- Cu2AuAsSe4 [I-42m], electrons: r2SCAN + SOC (remark: The undoped crystal's own electrons and holes change the coefficient by 10 μV/K or more up to 10²⁰ per cm³ at 300 K, up to 10²¹ at 600 K and up to 10²¹ at 900 K, and the second set's often at heavier doping and lower temperature too. Those values, of which some even have their sign reversed, hang on the overlap, and on giving electrons and holes the same relaxation time. r2SCAN can close a real gap) Seebeck coefficient at 900 K (doping 1e+18 per cm³) 42 μV/K, Seebeck coefficient at 900 K (doping 1e+19 per cm³) 41 μV/K, Seebeck coefficient at 900 K (doping 1e+20 per cm³) 36 μV/K, Seebeck coefficient at 900 K (doping 1e+21 per cm³) -18 μV/K
- Ac2Zr2O7 [Fd-3m]: r2SCAN rms displacement along one axis at 0 K (Ac) 0.031 Å, rms displacement along one axis at 0 K (Zr) 0.033 Å, rms displacement along one axis at 0 K (O) 0.058 Å
- Bi4Se3S3 [Pmc2_1]: r2SCAN+rVV10 percent change of axes for 1 percent of volume (a) 0.13, percent change of axes for 1 percent of volume (b) 0.25, percent change of axes for 1 percent of volume (c) 0.61
- La2ScSbO7 [Imma], at 300 K: r2SCAN median free path (heat carriers) 36 nm, median speed (heat carriers) 3.2 km/s, median lifetime (heat carriers) 8.1 ps
- glaserite-type K3ScV2O8, n-type carriers: r2SCAN + SOC Seebeck coefficient at 900 K (doping 1e+18 per cm³) -761 μV/K, Seebeck coefficient at 900 K (doping 1e+19 per cm³) -562 μV/K, Seebeck coefficient at 900 K (doping 1e+20 per cm³) -365 μV/K, Seebeck coefficient at 900 K (doping 1e+21 per cm³) -175 μV/K
- SrGeO3 [C2/c], at 300 K: r2SCAN lattice thermal conductivity within one 100 nm grain (a) 1.6 W/(m K), lattice thermal conductivity within one 100 nm grain (b) 1.3 W/(m K), lattice thermal conductivity within one 100 nm grain (c) 2.3 W/(m K)
- wurtzite-derived CdGeN2: r2SCAN mean on site force constant (Cd) 139 N/m, mean on site force constant (Ge) 425 N/m, mean on site force constant (N) 286 N/m
- triclinic NaTiSi2O6, at 300 K: r2SCAN+U frequency below which heat is carried in 100 nm grains (50%) 112 cm-1, frequency below which heat is carried in 100 nm grains (90%) 361 cm-1
- TaSeO5 [P1]: r2SCAN (remark: signs depend on the cell's orientation) piezoelectric stress coefficient (e21) -0.04 C/m², piezoelectric stress coefficient (e22) 0.22 C/m², piezoelectric stress coefficient (e23) -0.21 C/m², piezoelectric stress coefficient (e24) 0.03 C/m², piezoelectric stress coefficient (e25) -0.08 C/m², piezoelectric stress coefficient (e26) -0.19 C/m²
- LaTaO4 [P2/c]: r2SCAN isochoric specific heat at 298 K 0.303 J/(g K)
- wurtzite-derived ZnSiN2: r2SCAN largest longitudinal e 0.73 C/m², largest longitudinal d 2.2 pC/N, largest shear d 3.3 pC/N, size of hydrostatic d 0.3 pC/N, largest longitudinal g 24.5 mV m/N, largest thickness coupling k2 1.3 %
- SrSnSiO5 [C2/c], holes: HSE06 + SOC Seebeck coefficient at 300 K (doping 1e+18 per cm³) 689 μV/K, Seebeck coefficient at 300 K (doping 1e+19 per cm³) 491 μV/K, Seebeck coefficient at 300 K (doping 1e+20 per cm³) 293 μV/K, Seebeck coefficient at 300 K (doping 1e+21 per cm³) 100 μV/K